Relaxed structures from a DFT study of Be on Si's site next to P on C's site in SiC (P63mc)

They can include metastable forms and reference structures, such as a clean host or a free molecule. Learned potentials proposed many of the starting structures, and made any amorphous part.

A periodic cell (BeC199PSi199, charge -1), relaxed in r2SCAN:
400
Lattice="15.3893 0 0 -7.6947 13.3275 0 0 0 20.1545" pbc="T T T"
Si 3.078 0 0
Si 6.155 0 0.001
Si 9.233 0 -0.001
Si 4.617 2.667 0
Si 7.694 2.667 0
Si 3.078 5.332 0.001
Si 6.155 5.332 0.001
Si 9.232 5.332 -0.002
Si -4.617 7.997 -0.001
Si -1.539 7.997 0
Si 1.54 7.997 0
Si 4.617 7.996 0.001
Si 7.694 7.997 0.001
Si -6.156 10.662 -0.001
Si -3.078 10.662 0.001
Si 0 10.662 0.001
Si 3.078 10.661 0
Si 6.156 10.661 -0.002
C 3.079 0 1.886
C 6.156 0 1.888
C 9.233 0 1.887
C -1.538 2.667 1.884
C 1.547 2.669 1.875
C 4.619 2.667 1.886
C 7.694 2.667 1.888
C 10.766 2.669 1.876
C 0.007 5.337 1.875
C 3.078 5.331 1.888
C 6.155 5.332 1.889
C 9.232 5.332 1.887
C 12.306 5.337 1.875
C -4.618 7.998 1.888
C -1.539 7.998 1.886
C 1.541 7.998 1.886
C 4.617 7.996 1.889
C 7.694 7.997 1.889
C -6.156 10.661 1.888
C -3.077 10.663 1.888
C 0 10.663 1.888
C 3.078 10.661 1.888
C 6.156 10.661 1.887
C 4.616 13.321 1.876
C 7.697 13.32 1.875
Si 0.021 1.769 2.493
Si 3.08 1.778 2.523
Si 6.154 1.778 2.52
Si 9.231 1.778 2.518
Si 12.297 1.769 2.488
Si 1.538 4.442 2.527
Si 4.615 4.443 2.523
Si 7.693 4.443 2.521
Si 10.773 4.444 2.515
Si -1.536 4.465 2.493
Si -3.078 7.111 2.519
Si 0.002 7.11 2.523
Si 3.077 7.107 2.523
Si 6.155 7.108 2.522
Si 9.233 7.109 2.521
Si -4.616 9.774 2.52
Si -1.539 9.773 2.522
Si 1.539 9.773 2.52
Si 4.617 9.773 2.521
Si 7.695 9.774 2.521
Si -6.153 12.438 2.519
Si -3.078 12.44 2.522
Si -0.001 12.439 2.521
Si 3.077 12.437 2.518
Si 6.157 12.439 2.515
C 0.026 1.763 4.372
C 3.081 1.777 4.408
C 6.157 1.777 4.413
C 9.231 1.778 4.413
C 12.288 1.764 4.374
C 1.538 4.443 4.415
C 4.617 4.443 4.415
C 7.694 4.443 4.416
C 10.771 4.444 4.412
C -1.539 4.473 4.372
C -3.079 7.112 4.413
C 0.001 7.112 4.408
C 3.078 7.109 4.415
C 6.156 7.108 4.416
C 9.233 7.109 4.415
C -4.615 9.775 4.413
C -1.539 9.775 4.415
C 1.539 9.775 4.413
C 4.617 9.773 4.416
C 7.695 9.773 4.415
C -6.153 12.437 4.413
C -3.077 12.439 4.415
C 0.001 12.44 4.415
C 3.077 12.437 4.413
C 6.156 12.438 4.412
Si -1.535 2.668 4.832
Si 3.079 0.006 5.044
Si 6.155 0.001 5.039
Si 9.233 0 5.039
Si 4.615 2.664 5.044
Si 7.69 2.665 5.039
Si 10.768 2.669 5.034
Si -3.079 5.335 5.037
Si 3.073 5.328 5.048
Si 6.152 5.33 5.042
Si 9.231 5.332 5.04
Si -4.616 8 5.039
Si -1.533 7.995 5.044
Si 1.536 7.996 5.044
Si 4.614 7.994 5.042
Si 7.694 7.996 5.04
Si -6.153 10.662 5.039
Si -3.076 10.663 5.04
Si 0 10.662 5.039
Si 3.075 10.659 5.039
Si 6.155 10.66 5.04
Si -7.692 13.325 5.037
Si 4.617 13.322 5.034
Si 1.547 2.674 5.081
Si 0.011 5.334 5.081
C 6.156 -0.001 6.928
C 9.233 0 6.93
C 1.593 2.657 6.928
C 4.635 2.668 6.929
C 7.684 2.665 6.927
C 10.729 2.666 6.929
C 3.081 5.333 6.93
C 6.155 5.332 6.93
C 9.228 5.335 6.931
C -3.102 5.373 6.928
C 0.02 5.383 6.928
C -4.623 8.011 6.927
C -1.544 8.002 6.931
C 1.55 8.012 6.929
C 4.617 7.996 6.93
C 7.695 7.997 6.929
C -6.147 10.65 6.927
C -3.077 10.663 6.929
C -0.001 10.664 6.928
C 3.072 10.654 6.927
C 6.156 10.656 6.931
C -7.671 13.286 6.928
C -4.615 13.321 6.931
C 4.595 13.291 6.929
P -1.406 2.743 6.965
Si 3.069 3.54 7.549
Si 1.522 6.219 7.549
Si 13.855 0.713 7.623
Si 1.545 0.927 7.559
Si 4.614 0.892 7.555
Si 7.691 0.888 7.558
Si 10.769 0.887 7.568
Si 6.151 3.553 7.559
Si 9.204 3.555 7.56
Si 12.162 3.646 7.623
Si -1.503 6.206 7.559
Si 4.609 6.215 7.558
Si 7.689 6.221 7.559
Si 10.762 6.248 7.559
Si -3.074 8.887 7.558
Si 0.002 8.881 7.555
Si 3.074 8.882 7.559
Si 6.154 8.88 7.559
Si 9.234 8.886 7.559
Si 1.536 11.548 7.558
Si 4.602 11.525 7.56
Si 7.713 11.528 7.559
Si -4.613 11.554 7.558
Si -1.539 11.551 7.557
Be 0.262 3.706 7.668
C 1.537 0.89 9.461
C 4.616 0.889 9.455
C 7.694 0.889 9.456
C 10.773 0.889 9.464
C 13.848 0.86 9.493
C 0.02 3.566 9.507
C 3.082 3.553 9.455
C 6.155 3.554 9.456
C 9.227 3.554 9.458
C 12.285 3.567 9.493
C -1.539 6.218 9.461
C 1.54 6.224 9.455
C 4.617 6.22 9.455
C 7.693 6.22 9.456
C 10.768 6.226 9.457
C -3.078 8.886 9.456
C 0 8.885 9.455
C 3.077 8.885 9.456
C 6.155 8.883 9.456
C 9.233 8.885 9.456
C 4.613 11.545 9.458
C 7.698 11.544 9.457
C -4.617 11.55 9.456
C -1.539 11.551 9.455
C 1.538 11.55 9.456
Si 3.072 0.006 10.075
Si 6.152 0.001 10.076
Si 9.231 -0.001 10.079
Si -1.505 2.686 10.059
Si 1.52 2.684 10.073
Si 4.609 2.669 10.075
Si 7.688 2.666 10.079
Si 10.763 2.666 10.097
Si -3.076 5.345 10.091
Si 0.006 5.306 10.073
Si 3.071 5.327 10.069
Si 6.152 5.331 10.076
Si 9.232 5.334 10.078
Si -4.616 8 10.079
Si -1.537 7.989 10.075
Si 1.537 7.989 10.075
Si 4.614 7.994 10.076
Si 7.694 7.996 10.077
Si -6.153 10.661 10.079
Si -3.079 10.662 10.076
Si -0.002 10.659 10.076
Si 3.075 10.657 10.079
Si 6.157 10.66 10.078
Si -7.682 13.323 10.091
Si 4.612 13.319 10.097
C 3.08 -0.001 11.969
C 6.155 0 11.968
C 9.231 -0.001 11.97
C 1.548 2.66 11.98
C 4.618 2.664 11.969
C 7.693 2.665 11.97
C 10.766 2.663 11.981
C 13.844 2.662 11.968
C -3.079 5.336 11.978
C 0 5.342 11.98
C 3.077 5.331 11.967
C 6.155 5.331 11.968
C 9.233 5.331 11.969
C -4.617 7.998 11.97
C -1.539 7.999 11.969
C 1.538 7.998 11.969
C 4.616 7.996 11.968
C 7.694 7.997 11.968
C -6.155 10.662 11.97
C -3.078 10.663 11.968
C -0.001 10.662 11.968
C 3.076 10.662 11.97
C 6.155 10.662 11.969
C -7.691 13.324 11.978
C 4.611 13.323 11.981
Si 0.002 1.782 12.595
Si 3.077 1.778 12.6
Si 6.153 1.777 12.597
Si 9.23 1.775 12.603
Si 12.314 1.779 12.6
Si -1.534 4.443 12.595
Si 1.535 4.441 12.595
Si 4.613 4.442 12.594
Si 7.693 4.443 12.597
Si 10.773 4.444 12.6
Si -3.076 7.111 12.601
Si 0 7.107 12.6
Si 3.075 7.106 12.594
Si 6.154 7.107 12.596
Si 9.234 7.109 12.597
Si -4.616 9.774 12.597
Si -1.539 9.773 12.596
Si 1.537 9.771 12.597
Si 4.615 9.772 12.597
Si 7.695 9.774 12.597
Si -6.153 12.44 12.601
Si -3.079 12.44 12.596
Si -0.002 12.438 12.597
Si 3.074 12.437 12.603
Si 6.157 12.439 12.6
C -0.001 1.777 14.495
C 3.081 1.775 14.499
C 6.156 1.776 14.494
C 9.231 1.776 14.497
C 12.309 1.776 14.497
C -1.54 4.443 14.495
C 1.54 4.443 14.496
C 4.617 4.442 14.493
C 7.694 4.442 14.494
C 10.771 4.443 14.496
C -3.078 7.11 14.497
C -0.001 7.112 14.499
C 3.077 7.109 14.493
C 6.155 7.108 14.493
C 9.233 7.109 14.494
C -4.617 9.774 14.494
C -1.539 9.775 14.494
C 1.538 9.774 14.494
C 4.616 9.773 14.494
C 7.695 9.774 14.494
C -6.154 12.438 14.497
C -3.077 12.439 14.494
C -0.001 12.439 14.494
C 3.075 12.438 14.497
C 6.155 12.438 14.496
Si 0 0.001 15.115
Si 3.079 0 15.117
Si 6.155 0 15.116
Si 9.231 -0.001 15.117
Si 12.31 0 15.116
Si -1.539 2.666 15.114
Si 1.54 2.666 15.113
Si 4.617 2.665 15.116
Si 7.693 2.665 15.116
Si 10.772 2.665 15.116
Si -3.077 5.331 15.115
Si 0 5.332 15.113
Si 3.077 5.331 15.114
Si 6.154 5.331 15.115
Si 9.233 5.331 15.115
Si -4.617 7.997 15.116
Si -1.538 7.998 15.117
Si 1.538 7.997 15.116
Si 4.615 7.996 15.115
Si 7.694 7.997 15.115
Si -6.155 10.662 15.116
Si -3.077 10.663 15.116
Si -0.001 10.662 15.116
Si 3.076 10.661 15.116
Si 6.155 10.662 15.115
C 0 -0.001 17.005
C 3.079 -0.001 17.006
C 6.156 0 17.006
C 9.232 0 17.006
C 12.311 -0.001 17.005
C -1.539 2.666 17.004
C 1.54 2.666 17.004
C 4.618 2.666 17.006
C 7.693 2.666 17.005
C 10.771 2.666 17.005
C -3.079 5.332 17.005
C 0 5.332 17.004
C 3.079 5.332 17.004
C 6.155 5.332 17.005
C 9.232 5.332 17.004
C -4.618 7.998 17.005
C -1.54 7.998 17.006
C 1.54 7.998 17.006
C 4.617 7.997 17.005
C 7.694 7.997 17.005
C -6.156 10.661 17.005
C -3.078 10.662 17.006
C 0 10.662 17.006
C 3.077 10.661 17.005
C 6.155 10.661 17.004
Si 1.54 0.889 17.634
Si 4.617 0.889 17.636
Si 7.694 0.889 17.636
Si 10.772 0.888 17.634
Si 13.851 0.889 17.633
Si 0.001 3.555 17.632
Si 3.079 3.555 17.633
Si 6.155 3.555 17.636
Si 9.232 3.555 17.633
Si 12.312 3.555 17.633
Si -1.538 6.22 17.634
Si 1.54 6.22 17.633
Si 4.616 6.22 17.636
Si 7.694 6.22 17.635
Si 10.771 6.221 17.633
Si -3.078 8.886 17.636
Si 0 8.885 17.636
Si 3.078 8.885 17.636
Si 6.155 8.884 17.635
Si 9.233 8.885 17.635
Si 4.617 11.549 17.633
Si 7.695 11.55 17.633
Si -4.617 11.551 17.636
Si -1.539 11.551 17.636
Si 1.539 11.55 17.636
C 1.54 0.889 19.528
C 4.617 0.889 19.531
C 7.694 0.889 19.531
C 10.772 0.888 19.528
C 13.851 0.888 19.527
C 0.001 3.555 19.526
C 3.081 3.556 19.527
C 6.156 3.555 19.531
C 9.231 3.556 19.527
C 12.311 3.555 19.527
C -1.539 6.221 19.528
C 1.542 6.221 19.527
C 4.617 6.22 19.531
C 7.694 6.22 19.531
C 10.77 6.221 19.527
C -3.079 8.886 19.531
C 0 8.886 19.531
C 3.079 8.885 19.531
C 6.156 8.884 19.531
C 9.233 8.885 19.531
C 4.617 11.548 19.527
C 7.695 11.548 19.527
C -4.617 11.55 19.531
C -1.539 11.551 19.531
C 1.539 11.55 19.531
Si -1.538 2.667 20.148
Si 1.543 2.668 20.149
Si 10.769 2.668 20.146
Si -3.08 5.334 20.146
Si 0.004 5.334 20.149
Si -7.694 13.324 20.146
Si 4.617 13.324 20.146

A periodic cell (BeC199PSi199, charge +1), relaxed in HSEsol:
400
Lattice="15.3109 0 0 -7.6554 13.2596 0 0 0 20.0429" pbc="T T T"
Si 6.126 0.001 -0.002
Si 9.188 0.001 -0.001
Si 7.657 2.653 -0.002
Si 0.001 10.609 -0.002
Si 3.063 10.609 -0.002
C 3.066 -0.001 1.875
C 6.128 0.001 1.879
C 9.191 0.003 1.881
C -1.524 2.656 1.874
C 1.543 2.656 1.859
C 4.598 2.653 1.876
C 7.659 2.654 1.88
C 10.718 2.657 1.873
C -3.069 5.314 1.861
C 0.009 5.313 1.859
C 3.064 5.305 1.875
C 6.125 5.305 1.879
C 9.186 5.306 1.878
C -4.594 7.959 1.876
C -1.53 7.96 1.875
C 1.534 7.959 1.876
C 4.594 7.956 1.879
C 7.655 7.956 1.879
C -6.123 10.606 1.876
C -3.06 10.609 1.878
C 0.003 10.611 1.879
C 3.065 10.61 1.88
C 6.126 10.607 1.878
C -7.65 13.249 1.861
C 4.597 13.258 1.873
Si 0.026 1.755 2.456
Si 3.069 1.767 2.496
Si 6.127 1.769 2.502
Si 9.189 1.77 2.503
Si 12.244 1.766 2.473
Si -1.529 4.45 2.456
Si 1.533 4.421 2.493
Si 4.594 4.421 2.501
Si 7.656 4.422 2.503
Si 10.718 4.426 2.496
Si -3.062 7.08 2.497
Si 0.002 7.079 2.496
Si 3.063 7.073 2.501
Si 6.125 7.072 2.504
Si 9.187 7.075 2.503
Si -4.591 9.726 2.501
Si -1.529 9.727 2.503
Si 1.533 9.726 2.502
Si 4.595 9.723 2.503
Si 7.658 9.723 2.503
Si -6.118 12.372 2.497
Si -3.058 12.377 2.503
Si 0.003 12.378 2.505
Si 3.065 12.377 2.503
Si 6.129 12.373 2.496
C 0.035 1.746 4.333
C -1.532 4.462 4.333
C 3.067 1.766 4.382
C 6.129 1.77 4.39
C 9.197 1.774 4.395
C 12.248 1.768 4.376
C 1.529 4.419 4.381
C 4.592 4.42 4.389
C 7.655 4.422 4.391
C 10.718 4.427 4.387
C -3.063 7.08 4.386
C 0.001 7.078 4.382
C 3.061 7.071 4.389
C 6.123 7.072 4.391
C 9.187 7.075 4.39
C -4.589 9.726 4.387
C -1.527 9.728 4.39
C 1.534 9.727 4.39
C 4.595 9.723 4.391
C 7.658 9.723 4.39
C -6.118 12.372 4.386
C -3.057 12.377 4.39
C 0.008 12.381 4.393
C 3.072 12.382 4.395
C 6.13 12.373 4.387
Si -1.49 2.676 4.768
Si 3.067 0 5.008
Si 6.129 0.002 5.009
Si 9.194 0.005 5.013
Si 1.539 2.655 5.004
Si 4.593 2.651 5.001
Si 7.657 2.656 5.006
Si 10.724 2.667 5.005
Si -3.069 5.318 4.997
Si 0.006 5.31 5.004
Si 3.058 5.302 5.001
Si 6.121 5.304 5.007
Si 9.182 5.31 5.008
Si -4.595 7.963 5.006
Si -1.529 7.961 5.008
Si 1.529 7.956 5.001
Si 4.592 7.954 5.007
Si 7.654 7.955 5.009
Si -6.119 10.603 5.006
Si -3.059 10.61 5.008
Si 0.003 10.611 5.009
Si 3.066 10.607 5.006
Si 6.127 10.602 5.008
Si -7.647 13.247 4.997
Si 4.609 13.258 5.005
C 6.13 0.001 6.89
C 9.199 0.008 6.895
C 1.504 2.621 6.871
C 4.583 2.642 6.885
C 7.649 2.65 6.888
C 10.718 2.659 6.893
P -1.306 2.782 6.937
C -0.04 5.297 6.871
C 3.049 5.297 6.886
C 6.116 5.301 6.889
C 9.179 5.31 6.891
C -3.093 5.359 6.886
C -4.602 7.973 6.887
C -1.537 7.966 6.889
C 1.517 7.952 6.885
C 4.586 7.95 6.889
C 7.651 7.953 6.89
C -6.114 10.592 6.887
C -3.059 10.61 6.889
C 0.003 10.613 6.89
C 3.057 10.603 6.888
C 6.126 10.599 6.891
C -7.623 13.206 6.886
C -4.588 13.25 6.889
C 4.599 13.257 6.893
Si 1.544 0.877 7.526
Si 4.594 0.874 7.518
Si 7.657 0.883 7.521
Si 10.726 0.889 7.537
Si 3.053 3.537 7.524
Si 6.115 3.54 7.522
Si 9.165 3.549 7.527
Si -1.531 6.203 7.526
Si 1.527 6.18 7.524
Si 4.587 6.184 7.518
Si 7.644 6.189 7.519
Si 10.693 6.227 7.521
Si -3.066 8.847 7.518
Si -0.008 8.845 7.518
Si 3.061 8.83 7.523
Si 6.12 8.83 7.519
Si 9.183 8.838 7.519
Si -4.589 11.485 7.518
Si -1.53 11.493 7.518
Si 1.531 11.494 7.521
Si 4.594 11.467 7.527
Si 7.677 11.451 7.521
Si 13.831 0.706 7.609
Si 12.12 3.67 7.609
Be 0.423 3.781 7.709
C 1.529 0.871 9.408
C 4.592 0.88 9.403
C 7.655 0.884 9.405
C 10.722 0.887 9.416
C 0.005 3.539 9.413
C 3.054 3.529 9.401
C 6.118 3.533 9.403
C 9.18 3.537 9.407
C -1.543 6.193 9.408
C 1.521 6.185 9.401
C 4.583 6.182 9.401
C 7.647 6.186 9.403
C 10.708 6.194 9.406
C -3.067 8.841 9.403
C -0.005 8.841 9.403
C 3.057 8.836 9.403
C 6.118 8.834 9.403
C 9.181 8.837 9.404
C -4.595 11.487 9.403
C -1.532 11.491 9.403
C 1.53 11.492 9.405
C 4.591 11.486 9.407
C 7.656 11.481 9.406
C 13.784 0.856 9.451
C 12.226 3.554 9.451
Si 1.516 2.639 10.024
Si 4.588 2.645 10.025
Si 7.648 2.649 10.027
Si -1.518 2.66 10.03
Si -0.019 5.298 10.024
Si 3.051 5.298 10.026
Si 6.116 5.301 10.025
Si 9.178 5.307 10.029
Si -4.598 7.961 10.028
Si -1.537 7.961 10.027
Si 1.522 7.955 10.025
Si 4.587 7.951 10.025
Si 7.651 7.953 10.025
Si -6.122 10.601 10.028
Si -3.063 10.607 10.025
Si -0.003 10.608 10.025
Si 3.056 10.603 10.027
Si 6.123 10.599 10.029
Si -4.592 13.253 10.027
Si -1.532 13.257 10.025
Si 1.528 13.258 10.029
Si 10.701 2.65 10.051
Si -3.072 5.327 10.051
Si -7.641 13.24 10.051
Si 4.583 13.247 10.051
C 6.123 -0.001 11.902
C 9.184 -0.001 11.906
C 1.528 2.645 11.906
C 4.589 2.65 11.901
C 13.773 2.648 11.906
C 7.651 2.651 11.904
C 10.71 2.65 11.918
C -0.008 5.305 11.906
C 3.056 5.3 11.901
C 6.119 5.302 11.901
C 9.182 5.304 11.904
C 12.243 5.311 11.918
C -1.535 7.958 11.904
C 1.526 7.954 11.901
C 4.589 7.953 11.901
C 7.652 7.954 11.902
C 10.714 7.957 11.905
C -3.064 10.607 11.903
C -0.002 10.607 11.902
C 3.059 10.605 11.904
C 6.122 10.604 11.904
C 9.185 10.605 11.905
C -4.594 13.256 11.904
C 4.587 13.254 11.918
C 7.658 13.252 11.918
Si -0.002 1.765 12.535
Si 3.06 1.763 12.531
Si 6.12 1.766 12.53
Si 9.179 1.765 12.538
Si 12.244 1.765 12.539
Si -1.535 4.42 12.535
Si 1.524 4.416 12.527
Si 4.588 4.417 12.529
Si 7.65 4.419 12.531
Si 10.711 4.422 12.538
Si -3.065 7.078 12.539
Si -0.005 7.073 12.531
Si 3.057 7.069 12.529
Si 6.12 7.07 12.53
Si 9.183 7.073 12.532
Si -4.594 9.724 12.532
Si -1.533 9.725 12.531
Si 1.527 9.722 12.53
Si 4.59 9.72 12.531
Si 7.654 9.721 12.532
Si -6.121 12.37 12.539
Si -3.062 12.374 12.531
Si -0.003 12.374 12.532
Si 3.055 12.371 12.538
Si 6.123 12.37 12.538
C -0.003 1.766 14.417
C 3.061 1.766 14.415
C 6.122 1.767 14.414
C 9.183 1.766 14.419
C 12.246 1.767 14.419
C -1.534 4.419 14.417
C 1.528 4.419 14.412
C 4.591 4.419 14.412
C 7.653 4.419 14.414
C 10.714 4.42 14.419
C -3.064 7.074 14.419
C -0.002 7.072 14.415
C 3.06 7.071 14.412
C 6.122 7.071 14.413
C 9.185 7.072 14.415
C -4.594 9.724 14.415
C -1.532 9.725 14.415
C 1.529 9.723 14.414
C 4.591 9.722 14.414
C 7.654 9.723 14.415
C -6.123 12.373 14.419
C -3.062 12.375 14.415
C -0.002 12.375 14.415
C 3.059 12.374 14.419
C 6.122 12.373 14.419
Si 3.063 -0.001 15.035
Si 6.123 0 15.034
Si 1.53 2.651 15.031
Si 4.592 2.651 15.032
Si 7.652 2.652 15.035
Si 10.714 2.651 15.036
Si 13.778 2.651 15.034
Si -0.001 5.304 15.031
Si 3.06 5.303 15.03
Si 6.121 5.303 15.032
Si 9.183 5.304 15.034
Si 12.246 5.305 15.034
Si -4.595 7.957 15.035
Si -1.532 7.958 15.035
Si 1.529 7.956 15.032
Si 4.591 7.954 15.032
Si 7.653 7.955 15.033
Si -6.125 10.606 15.035
Si -3.063 10.608 15.034
Si -0.001 10.608 15.034
Si 3.06 10.605 15.035
Si 6.122 10.605 15.034
Si 1.528 13.258 15.037
Si 4.591 13.257 15.036
Si 7.655 13.258 15.034
C 0 -0.001 16.912
C 3.063 -0.001 16.912
C 6.125 0 16.913
C 9.186 0 16.915
C 12.248 -0.001 16.913
C -1.532 2.652 16.912
C 1.532 2.652 16.909
C 4.594 2.652 16.91
C 7.654 2.652 16.913
C 10.716 2.652 16.913
C -3.063 5.305 16.912
C 0 5.305 16.909
C 3.062 5.304 16.908
C 6.123 5.304 16.911
C 9.184 5.304 16.912
C -4.595 7.957 16.912
C -1.531 7.958 16.912
C 1.531 7.957 16.91
C 4.592 7.955 16.911
C 7.654 7.955 16.912
C -6.124 10.606 16.912
C -3.062 10.608 16.912
C 0 10.608 16.913
C 3.061 10.607 16.913
C 6.123 10.606 16.912
Si 1.533 0.883 17.534
Si 4.594 0.884 17.537
Si 7.655 0.884 17.539
Si 10.717 0.884 17.538
Si 13.78 0.884 17.535
Si 0.001 3.537 17.532
Si 3.064 3.537 17.533
Si 6.124 3.536 17.538
Si 9.185 3.537 17.537
Si 12.248 3.537 17.535
Si -1.531 6.19 17.534
Si 1.533 6.189 17.533
Si 4.593 6.188 17.536
Si 7.654 6.188 17.537
Si 10.715 6.19 17.534
Si -3.063 8.841 17.537
Si 0 8.841 17.537
Si 3.062 8.84 17.538
Si 6.123 8.839 17.537
Si 9.185 8.839 17.538
Si -4.593 11.491 17.537
Si -1.531 11.492 17.538
Si 1.531 11.492 17.539
Si 4.593 11.49 17.537
Si 7.655 11.489 17.534
C 1.534 0.884 19.418
C 4.595 0.885 19.423
C 7.657 0.885 19.425
C 10.719 0.885 19.423
C 13.782 0.884 19.42
C 0.003 3.538 19.417
C 3.067 3.539 19.416
C 6.126 3.537 19.423
C 9.186 3.538 19.422
C 12.249 3.538 19.42
C -1.53 6.191 19.418
C 1.536 6.191 19.416
C 4.595 6.189 19.422
C 7.655 6.189 19.423
C 10.714 6.191 19.418
C -3.062 8.841 19.422
C 0.001 8.842 19.423
C 3.064 8.842 19.423
C 6.124 8.839 19.423
C 9.186 8.84 19.423
C -4.593 11.491 19.422
C -1.53 11.493 19.424
C 1.533 11.493 19.425
C 4.595 11.491 19.422
C 7.656 11.488 19.418
Si 3.065 0 20.037
Si 12.25 -0.001 20.034
Si -1.528 2.654 20.028
Si 1.538 2.655 20.026
Si 4.596 2.653 20.038
Si 10.717 2.655 20.034
Si -3.066 5.31 20.027
Si 0.006 5.309 20.026
Si 3.065 5.306 20.036
Si 6.125 5.305 20.04
Si 9.186 5.306 20.038
Si -4.594 7.958 20.038
Si -1.531 7.959 20.037
Si 1.533 7.958 20.038
Si 4.594 7.956 20.04
Si 7.655 7.956 20.04
Si -6.123 10.607 20.038
Si -3.061 10.609 20.04
Si 6.126 10.606 20.038
Si -7.652 13.254 20.027
